Computed values

crystal & symmetry & case & method & surface energy [J m-2] \\
\hline
monoclinic LiInI4 & No. 14 & (1 3 -3)-oriented surface & r²SCAN+rVV10 & 0.14 \\